Simulation summary

Calculations on a gadolinium-on-cadmium substitution (Gd<sub>Cd</sub>) in CdTe (in the growth that favours it most, with chemical potentials relative to the elements of -2.64 eV for Gd and 0 eV for Cd) with r²SCAN+rVV10 with HSE06 band edges + a hydrogenic model with r²SCAN's band mass (remark: the guest's 4f shell is frozen; not checked against measurements) yield a formation energy with Fermi level at valence band top (charge 0) of 1.58 eV.